{"formula": "Fe-Co-Zn compound FeCo₄Zn₅", "sg": "P4/mmm, tetragonal", "xc": "r²SCAN", "V/N [A^3/atom]": 12.2}
{"formula": "rubidium potassium mercury antimonide RbKHgSb", "sg": "P-6m2, hexagonal", "xc": "MS-B86bl", "V/N [A^3/atom]": 41.2}
{"formula": "ordered In₀.₅Al₀.₅P₀.₅As₀.₅", "sg": "Pmn2₁, orthorhombic", "xc": "r²SCAN", "V/N [A^3/atom]": 24.2}
{"formula": "ordered Cd₀.₂₅Mg₀.₅Zn₀.₂₅S", "sg": "P3m1, trigonal", "case": "P3m1 atomic arrangement with 30% mixed pairs", "xc": "HSE06", "V/N [A^3/atom]": 22.7}